Simulation summary

At the PET-MAD-S 1.6 (machine-learned potential) level, In₂Ga₃P₂Sb₃ in #160 (remark: without LO-TO splitting) shows a highest phonon wavenumber at q = 0 (without LO–TO splitting) of 344 cm⁻¹.
According to PET-OMat-S (machine-learned potential), CsHg₂InTe₄ in #23 (remark: without LO-TO splitting) has a highest phonon wavenumber at q = 0 (without LO–TO splitting) of 187 cm⁻¹.
According to GGA-PBEsol, Pb₄CdS₃Se₂ in #139 (remark: without LO-TO splitting) has a highest phonon wavenumber at q = 0 (without LO–TO splitting) of 267 cm⁻¹.
At the GGA-PBEsol level, MgZn3O4 in Pm (+1.5% uniaxial strain along [001], other dimensions held) (remark: without LO-TO splitting) shows a highest phonon wavenumber at q = 0 (without LO–TO splitting) of 532 cm⁻¹.